[transition-state theory on r²SCAN+rVV10 (no better than guessing on published processes)] TiN(111) bearing a full monolayer of O on the next N sites, one third of them capped with H, vs. amorphous SiO2 at 4.1 OH/nm², initial uptake of HfCl4 after the inhibitor (dimethylamino)trimethylsilane (100 Pa; a full layer wherever it stays), precursor at 10 Pa (remark: this method missed its lab check on sticking probabilities; first steps on ideal surfaces, not a film's selectivity; one patch of a glass that a learned potential made; the slab has a lower form; this approach missed its lab check on selectivity; uptake on SiO2 may be too high; uptake on oxidised TiN is rough): log10 of the uptake rate on oxidised TiN over that on SiO2 (150 °C) = 13.7, log10 of the uptake rate on oxidised TiN over that on SiO2 (250 °C) = 12.0